When the gas-phase abstraction Co(tmeda)Cl2 + H → Co(CH3N(CH2)CH2CH2N(CH3)CH3)Cl2 + H2 (tmeda: tetramethylethylenediamine) is calculated with ωB97X-D3(BJ) (remark: spin-contaminated), the molar reaction entropy ΔrS at T = 298 K and p = 1 bar is 9.7 J/(mol K) and the zero-point vibrational energy contribution to the heat of reaction is -5.8 kJ/mol.
We ran ωB97X-D3(BJ) on the gas-phase reaction ZnCl2 + HI → ZnClI + HCl and found that its molar reaction entropy ΔrS at T = 298 K and p = 1 bar is 3.7 J/(mol K) and its zero-point vibrational energy contribution to the heat of reaction is 2.3 kJ/mol.
We ran ωB97X-D3(BJ) on the gas-phase protolysis GaF3 + N2H4 → Ga(NH2NH)F2 + HF and found that its molar reaction entropy ΔrS at T = 298 K and p = 1 bar is -4.9 J/(mol K) and its zero-point vibrational energy contribution to the heat of reaction is -7.5 kJ/mol.
When the exchange reaction WCl6(g) + SiH2I2(g) → WCl5I(g) + SiH2ClI(g) is calculated with ωB97X-D3(BJ), the molar reaction entropy ΔrS at T = 298 K and p = 1 bar is 21.2 J/(mol K) and the zero-point vibrational energy contribution to the heat of reaction is 0.0 kJ/mol.
When the gas-phase reaction Mo(MeCp)(CO)(NO) + HOSiH2OSiH2OH → MoH(OSiH2OSiH2OH)(MeCp)(CO)(NO) (second reactant: a molecular model of a pair of neighbouring silanols; surface modeled: silica) is calculated with ωB97X-D3(BJ), the molar reaction entropy ΔrS at T = 298 K and p = 1 bar is -213.1 J/(mol K) and the zero-point vibrational energy contribution to the heat of reaction is 0.3 kJ/mol.
When the vapor-phase reaction of Pt(acac)2 with AlH3 to form PtH(acac) and AlH2(acac) (acac: acetylacetonate) is calculated with ωB97X-D3(BJ), the molar reaction entropy ΔrS at T = 298 K and p = 1 bar is 69.3 J/(mol K) and the zero-point vibrational energy contribution to the heat of reaction is 3.4 kJ/mol.
When the exchange reaction MoI4(g) + Si2H6(g) → MoHI3(g) + SiH3SiH2I(g) is calculated with ωB97X-D3(BJ), the molar reaction entropy ΔrS at T = 298 K and p = 1 bar is 39.2 J/(mol K) and the zero-point vibrational energy contribution to the heat of reaction is -1.2 kJ/mol.
We ran ωB97X-D3(BJ) on the gas-phase oxidative addition of N2H4 to CuCl to form Cu(NH2)2Cl (remark: spin-contaminated) and found that its molar reaction entropy ΔrS at T = 298 K and p = 1 bar is -127.0 J/(mol K) and its zero-point vibrational energy contribution to the heat of reaction is -10.8 kJ/mol.
We ran ωB97X-D3(BJ) on the oxidative addition reaction Rh(acac)(CO) + CH3OH → RhH(CH3O)(acac)(CO) in the gas phase (acac: acetylacetonate) (remark: a species has a lower, rearranged form) and found that its molar reaction entropy ΔrS at T = 298 K and p = 1 bar is -167.6 J/(mol K) and its zero-point vibrational energy contribution to the heat of reaction is -2.0 kJ/mol.
When the exchange reaction WF6(g) + AlH(CH3)2(g) → WHF5(g) + Al(CH3)2F(g) is calculated with ωB97X-D3(BJ), the molar reaction entropy ΔrS at T = 298 K and p = 1 bar is 40.2 J/(mol K) and the zero-point vibrational energy contribution to the heat of reaction is 3.7 kJ/mol.
When the gas-phase reaction Rh(CH2CHCH2)(CO)2 + HI → RhI(CO)2 + CH3CHCH2 is calculated with ωB97X-D3(BJ), the molar reaction entropy ΔrS at T = 298 K and p = 1 bar is 42.9 J/(mol K) and the zero-point vibrational energy contribution to the heat of reaction is 10.6 kJ/mol.
When the gas-phase silylation SiH2I2 + Si2H6 → SiH3SiH2I + SiH3I is calculated with ωB97X-D3(BJ), the molar reaction entropy ΔrS at T = 298 K and p = 1 bar is 11.3 J/(mol K) and the zero-point vibrational energy contribution to the heat of reaction is 0.8 kJ/mol.
When the exchange reaction RhH(CO)4(g) + Al(CH3)3(g) → Rh(CH3)(CO)4(g) + AlH(CH3)2(g) is calculated with ωB97X-D3(BJ), the molar reaction entropy ΔrS at T = 298 K and p = 1 bar is -2.7 J/(mol K) and the zero-point vibrational energy contribution to the heat of reaction is 1.2 kJ/mol.
We ran ωB97X-D3(BJ) on the gas-phase oxidative addition of H2 to MoCl4 to form MoH2Cl4 and found that its molar reaction entropy ΔrS at T = 298 K and p = 1 bar is -124.2 J/(mol K) and its zero-point vibrational energy contribution to the heat of reaction is 18.1 kJ/mol.
When the gas-phase conversion of RhCl(CO)2 to Rh(SiHCl2)(CO)2 via silylation by SiH2Cl2 with release of HCl is calculated with ωB97X-D3(BJ), the molar reaction entropy ΔrS at T = 298 K and p = 1 bar is -20.9 J/(mol K) and the zero-point vibrational energy contribution to the heat of reaction is -6.5 kJ/mol.
When the gas-phase silylation Si(CH3)3(N(CH3)2) + Si2H6 → CH3Si(CH3)2SiH3 + SiH3N(CH3)2 is calculated with ωB97X-D3(BJ), the molar reaction entropy ΔrS at T = 298 K and p = 1 bar is 13.3 J/(mol K) and the zero-point vibrational energy contribution to the heat of reaction is 1.8 kJ/mol.
When the gas-phase oxidative addition Rh(Me-amd)(CO) + HCl → RhH(Me-amd)Cl(CO) (Me-amd: N,N'-dimethylacetamidinate) is calculated with ωB97X-D3(BJ), the molar reaction entropy ΔrS at T = 298 K and p = 1 bar is -146.0 J/(mol K) and the zero-point vibrational energy contribution to the heat of reaction is 8.2 kJ/mol.
We ran ωB97X-D3(BJ) on the protolytic cleavage of a ligand from TaCl5 by (CH3)2NNH2 yielding Ta(CH3N(CH3)NH)Cl4 and HCl in the gas phase and found that its molar reaction entropy ΔrS at T = 298 K and p = 1 bar is -23.3 J/(mol K) and its zero-point vibrational energy contribution to the heat of reaction is -12.2 kJ/mol.
We ran ωB97X-D3(BJ) on the gas-phase silylation AlCl3 + SiH4 → Al(SiH3)Cl2 + HCl and found that its molar reaction entropy ΔrS at T = 298 K and p = 1 bar is 27.5 J/(mol K) and its zero-point vibrational energy contribution to the heat of reaction is -3.8 kJ/mol.
We ran ωB97X-D3(BJ) on the gas-phase protolysis NbCl5 + HI → NbCl4I + HCl and found that its molar reaction entropy ΔrS at T = 298 K and p = 1 bar is 7.2 J/(mol K) and its zero-point vibrational energy contribution to the heat of reaction is 1.8 kJ/mol.
When the gas-phase addition MoO2(acac)2 + H2 → Mo(acac)2(OH)2 (acac: acetylacetonate) is calculated with ωB97X-D3(BJ) (ωB97X-V for some structures), the molar reaction entropy ΔrS at T = 298 K and p = 1 bar is -99.6 J/(mol K) and the zero-point vibrational energy contribution to the heat of reaction is 25.3 kJ/mol.
When the gas-phase reaction MoCl5 + Si(OSiH3)3 → MoCl4 + SiCl(OSiH3)3 (second reactant: a molecular model of an E′ centre, which is a threefold Si with an unpaired electron; surface modeled: silica) is calculated with ωB97X-D3(BJ), the molar reaction entropy ΔrS at T = 298 K and p = 1 bar is -12.3 J/(mol K) and the zero-point vibrational energy contribution to the heat of reaction is 2.9 kJ/mol.
When the gas-phase conversion of AlF3 to Al(SiCl3)F2 via silylation by SiHCl3 with release of HF is calculated with ωB97X-D3(BJ), the molar reaction entropy ΔrS at T = 298 K and p = 1 bar is -2.6 J/(mol K) and the zero-point vibrational energy contribution to the heat of reaction is -2.8 kJ/mol.
We ran ωB97X-D3(BJ) on the exchange reaction TiBr4(g) + AlI3(g) → TiBr3I(g) + AlBrI2(g) and found that its molar reaction entropy ΔrS at T = 298 K and p = 1 bar is 19.9 J/(mol K) and its zero-point vibrational energy contribution to the heat of reaction is 0.0 kJ/mol.
When the exchange reaction ZrCl4(g) + SiH(CH3)3(g) → ZrHCl3(g) + SiCl(CH3)3(g) is calculated with ωB97X-D3(BJ), the molar reaction entropy ΔrS at T = 298 K and p = 1 bar is 12.8 J/(mol K) and the zero-point vibrational energy contribution to the heat of reaction is -4.2 kJ/mol.
We ran ωB97X-D3(BJ) on the gas-phase reaction CH3CH2SH + cyclo[OSiH2OSiH2OSiH2OSiH2] → CH3CH2SSiH2OSiH2OSiH2OSiH2OH (second reactant: a molecular model of a siloxane ring of four Si; surface modeled: silica) and found that its molar reaction entropy ΔrS at T = 298 K and p = 1 bar is -162.7 J/(mol K) and its zero-point vibrational energy contribution to the heat of reaction is 8.3 kJ/mol.
We ran ωB97X-D3(BJ) on the exchange reaction TiBr4(g) + AlH3(g) → TiHBr3(g) + AlH2Br(g) and found that its molar reaction entropy ΔrS at T = 298 K and p = 1 bar is 34.9 J/(mol K) and its zero-point vibrational energy contribution to the heat of reaction is 2.7 kJ/mol.
We ran ωB97X-D3(BJ) on the gas-phase oxidative addition Ir(C2H4)(acac) + H2O → IrH(C2H4)(acac)(OH) (acac: acetylacetonate) and found that its molar reaction entropy ΔrS at T = 298 K and p = 1 bar is -155.4 J/(mol K) and its zero-point vibrational energy contribution to the heat of reaction is 8.2 kJ/mol.
When the gas-phase reaction MoCl5 + Si(OCH3)(OSiH3)3 → Mo(OSi(OSiH3)3)Cl4 + CH3Cl (second reactant: a molecular model of a methoxy group; surface modeled: silica) is calculated with ωB97X-D3(BJ), the molar reaction entropy ΔrS at T = 298 K and p = 1 bar is -52.1 J/(mol K) and the zero-point vibrational energy contribution to the heat of reaction is -1.2 kJ/mol.
When the gas-phase reaction Si(CH3)2(N(CH3)2)2 + Si(NH2)4 → Si(CH3)2(N(CH3)2)(NHSi(NH2)3) + HN(CH3)2 (second reactant: a molecular model of an amino group; surface modeled: silicon nitride) is calculated with ωB97X-D3(BJ), the molar reaction entropy ΔrS at T = 298 K and p = 1 bar is 3.0 J/(mol K) and the zero-point vibrational energy contribution to the heat of reaction is 2.5 kJ/mol.
We ran ωB97X-D3(BJ) on the gas-phase abstraction TiBr4 + SiCl3 → TiBr3 + SiBrCl3 and found that its molar reaction entropy ΔrS at T = 298 K and p = 1 bar is 9.6 J/(mol K) and its zero-point vibrational energy contribution to the heat of reaction is 0.9 kJ/mol.
When the exchange reaction Pt(CH3)2(CO)2(g) + AlCl3(g) → Pt(CH3)Cl(CO)2(g) + Al(CH3)Cl2(g) is calculated with ωB97X-D3(BJ), the molar reaction entropy ΔrS at T = 298 K and p = 1 bar is 16.6 J/(mol K) and the zero-point vibrational energy contribution to the heat of reaction is -2.6 kJ/mol.